Calculated properties

formula	space group	method	result
B6 Ba2 Ni9	R3̄c, no. 167	r²SCAN	size of the B NMR quadrupolar coupling C_Q 0.232 MHz; max. NQR freq. (B) 0.129 MHz
Br15 Ni1 Zr6	Im3̄m, no. 229	r2SCAN+rVV10	volume per atom 27.6 Å^3/atom
Co1 Ga8 Mg2	P4/mmm, no. 123	r²SCAN	Co–Ga nearest-neighbor distance 2.43 Å; NN Ga–Ga separation 2.61 Å; Mg–Ga nearest-neighbor distance 2.87 Å
Hf1 Mo1 Ta2	Immm, no. 71	r²SCAN	Hf 5d PDOS per atom integrated over occupied states 3.0; Hf 5d-band center vs. E_F (occupied states) -1.81 eV; Ta 5d PDOS per atom integrated over occupied states 4.0; Ta 5d-band center vs. E_F (occupied states) -1.79 eV; Mo 4d PDOS per atom integrated over occupied states 5.4; Mo 4d-band center vs. E_F (occupied states) -1.80 eV